Formula  System  Functional  Remark  Result
polar orthorhombic (Pca21) ZrO2 with Ce on 12.5% of the cation sites  clamped to the polar phase's (111) plane at -2% biaxial strain, in its own lowest orientation, one quasi-random Zr28Ce4O64 cell  r²SCAN+rVV10  -  cell volume normalised by the number of cation sites 34.18 Å³; σ$_{in}$-plane, mean (+ tensile, − compressive) -7.1 GPa
wurtzite-structure AlN containing 8.33 at.% zinc and 8.33 at.% zirconium relative to total cations  (0001) film at 0% biaxial strain, one quasi-random Al40Zn4Zr4N48 cell, uniform polarization reversal through the layered hexagonal structure  r²SCAN+rVV10  -  volume per cation at the transition state 19.71 Å³; c/a ratio at the transition state 1.436; calculated energy band gap (at the transition state) 2.18 eV
indium-doped ZrO$_2$, antipolar orthorhombic phase (Pbca), 6.25% of cation sites doped, 1.56% of oxygen sites vacant as compensation  clamped to the polar phase's (001) plane at -2% biaxial strain, in its own lowest orientation, one quasi-random Zr30In2O63 cell  r²SCAN+rVV10  -  cell volume normalised by the number of cation sites 33.80 Å³; σ$_{in}$-plane, mean (+ tensile, − compressive) -0.1 GPa
wurtzite-structure AlN containing 16.7 at.% calcium and 16.7 at.% titanium relative to total cations  (0001) film at +1% biaxial strain, one quasi-random Al32Ca8Ti8N48 cell, lowest unconstrained path found for polarization reversal in 48 formula units  r²SCAN+rVV10  -  volume per cation at the transition state 23.65 Å³; c/a ratio at the transition state 1.544; calculated energy band gap (at the transition state) 1.79 eV
lithium and boron co-doped zinc blende ZnO, 4.17 at.% Li and 4.17 at.% B on the cation sublattice  stress-free, one quasi-random Zn44Li2B2O48 cell  r²SCAN+rVV10  -  cell volume normalised by the number of cation sites 22.57 Å³
antipolar orthorhombic (Pbca) HfO2 with N on 3.12% of the anion sites and F on 3.12% of the anion sites  stress-free, Hf32O60N2F2 cell  r²SCAN+rVV10  -  cell volume normalised by the number of cation sites 33.05 Å³
Hf$_{0.5}$Zr$_{0.5}$O$_2$ in the antipolar orthorhombic phase, space group Pbca (No. 61)  clamped to the polar phase's (101) plane at -1% biaxial strain, in its own lowest orientation, one quasi-random Hf16Zr16O64 cell  r²SCAN+rVV10  -  cell volume normalised by the number of cation sites 32.99 Å³; σ$_{in}$-plane, mean (+ tensile, − compressive) -2.9 GPa
polar orthorhombic (Pca21) Hf$_{0.75}$Zr$_{0.25}$O$_2$ with Sr on 3.12% of the cation sites and compensating vacancies on 1.56% of the O sites  stress-free, one quasi-random Hf23Zr8SrO63 cell, uniform polarization reversal through the tetragonal structure  r²SCAN+rVV10  -  volume per cation at the transition state 33.60 Å³; calculated energy band gap (at the transition state) 4.21 eV
polar orthorhombic (Pca21) HfO$_2$ with Y on 6.25% of the cation sites and compensating vacancies on 1.56% of the O sites  (001) film at -1% biaxial strain, one quasi-random Hf30Y2O63 cell, uniform polarization reversal through the tetragonal structure  r²SCAN+rVV10  -  volume per cation at the transition state 32.99 Å³; calculated energy band gap (at the transition state) 4.25 eV
polar orthorhombic (Pca21) Hf$_{0.5}$Zr$_{0.5}$O$_2$ with Zn on 3.12% of the cation sites and compensating vacancies on 1.56% of the O sites  (111) film at +2% biaxial strain, one quasi-random Zr16Hf15ZnO63 cell, uniform polarization reversal with the polar and spacer layers swapping roles  r²SCAN+rVV10  another path to the same state is lower  volume per cation at the transition state 35.82 Å³; calculated energy band gap (at the transition state) 4.01 eV
polar orthorhombic (Pca21) ZrO2 with Sn on 6.25% of the cation sites  (111) film at 0% biaxial strain, one quasi-random Zr30Sn2O64 cell  r²SCAN+rVV10  -  cell volume normalised by the number of cation sites 33.88 Å³; average anion off-centring along the polar direction, relative to the fluorite sites 0.280 Å; σ$_{in}$-plane, mean (+ tensile, − compressive) -0.3 GPa
polar orthorhombic (Pca21) HfO2 with Sc on 3.12% of the cation sites and P on 3.12% of the cation sites  stress-free, one quasi-random Hf30ScPO64 cell  r²SCAN+rVV10  -  cell volume normalised by the number of cation sites 33.18 Å³; average anion off-centring along the polar direction, relative to the fluorite sites 0.258 Å
polar o-ZrO$_2$ co-doped on the cation sublattice with Y (9.38%) and V (9.38%)  stress-free, one quasi-random Zr26Y3V3O64 cell, uniform polarization reversal with oxygen crossing the cation planes, through Pbcm  r²SCAN+rVV10  the polar phase is strongly distorted  volume per cation at the transition state 33.06 Å³; calculated energy band gap (at the transition state) 2.13 eV
Al$_{0.67}$Sc$_{0.33}$N in the sodium chloride structure with Ti occupying 8.33% of the cation positions and C occupying 8.33% of the anion positions  stress-free, one quasi-random Al28Sc16Ti4C4N44 cell  r²SCAN+rVV10  -  cell volume normalised by the number of cation sites 19.10 Å³
wurtzite-structure AlN containing 8.33 at.% calcium and 8.33 at.% hafnium relative to total cations  (0001) film at +2% biaxial strain, one quasi-random Al40Ca4Hf4N48 cell, uniform polarization reversal through the layered hexagonal structure  r²SCAN+rVV10  -  volume per cation at the transition state 20.50 Å³; c/a ratio at the transition state 1.358; calculated energy band gap (at the transition state) 2.20 eV
polar orthorhombic Hf$_{0.5}$Zr$_{0.5}$O$_2$ (Pca2₁) with N on 3.12% of anion sites, charge-compensated by vacancies on 1.56% of O sites  (111) film at -2% biaxial strain, one quasi-random Hf16Zr16O61N2 cell, uniform polarization reversal with the polar and spacer layers swapping roles  r²SCAN+rVV10  -  volume per cation at the transition state 33.19 Å³; calculated energy band gap (at the transition state) 3.39 eV
polar orthorhombic (Pca21) ZrO$_2$ with La on 6.25% of the cation sites and compensating vacancies on 1.56% of the O sites  (111) film at +1% biaxial strain, one quasi-random Zr30La2O63 cell, uniform polarization reversal through the tetragonal structure  r²SCAN+rVV10  the tetragonal structure is distorted  volume per cation at the transition state 34.90 Å³; calculated energy band gap (at the transition state) 3.83 eV
polar orthorhombic (Pca21) Hf$_{0.75}$Zr$_{0.25}$O$_2$ with Mg on 6.25% of the cation sites and compensating vacancies on 3.12% of the O sites  stress-free, one quasi-random Hf23Zr7Mg2O62 cell, lowest unconstrained path found for polarization reversal in 32 formula units  r²SCAN+rVV10  -  volume per cation at the transition state 33.26 Å³; calculated energy band gap (at the transition state) 4.64 eV
wurtzite-structure GaN containing 12.5 at.% lithium and 25 at.% titanium relative to total cations  stress-free, one quasi-random Ga30Ti12Li6N48 cell, lowest unconstrained path found for polarization reversal in 48 formula units  r²SCAN+rVV10  -  volume per cation at the transition state 23.51 Å³; c/a ratio at the transition state 1.593; calculated energy band gap (at the transition state) 1.67 eV
polar orthorhombic (Pca21) HfO2 with Sr on 6.25% of the cation sites and compensating vacancies on 3.12% of the O sites  (001) film at 0% biaxial strain, one quasi-random Hf30Sr2O62 cell, lowest unconstrained path found for polarization reversal in 32 formula units  r²SCAN+rVV10  -  volume per cation at the transition state 33.71 Å³; calculated energy band gap (at the transition state) 4.16 eV
polar orthorhombic (Pca21) HfO2 with Al on 6.25% of the cation sites and V on 6.25% of the cation sites  stress-free, one quasi-random Hf28Al2V2O64 cell, uniform polarization reversal through the tetragonal structure  r²SCAN+rVV10  the tetragonal structure is distorted  volume per cation at the transition state 33.15 Å³; calculated energy band gap (at the transition state) 2.33 eV
wurtzite-structure AlN containing 16.7 at.% zinc and 16.7 at.% hafnium relative to total cations  (0001) film at -3% biaxial strain, one quasi-random Al32Zn8Hf8N48 cell, uniform polarization reversal through the layered hexagonal structure  r²SCAN+rVV10  -  volume per cation at the transition state 21.18 Å³; c/a ratio at the transition state 1.615; calculated energy band gap (at the transition state) 2.43 eV
zinc blende GaN with Zn on 37.5% of the cation sites and W on 12.5% of the cation sites  stress-free, one quasi-random Ga24Zn18W6N48 cell  r²SCAN+rVV10  -  cell volume normalised by the number of cation sites 23.78 Å³
antipolar orthorhombic (Pbca) ZrO2 with uncompensated vacancies on 1.56% of the O sites  clamped to the polar phase's (001) plane at +2% biaxial strain, in its own lowest orientation, Zr32O63 cell  r²SCAN+rVV10  -  cell volume normalised by the number of cation sites 34.33 Å³; σ$_{in}$-plane, mean (+ tensile, − compressive) 7.5 GPa